Compound	Space group	Theory	Formation energy [eV per atom]
AuIn3Sb2Te2	P-4m2	r²SCAN	-0.3